DFT-PBEsol run on Ga4IrZn (#140), neutral zinc vacancy defect (VZn), 24-atom host supercell finished: mean density of states in a window of roughly ±0.4 eV centred on E_F = 0.421 states/eV per atom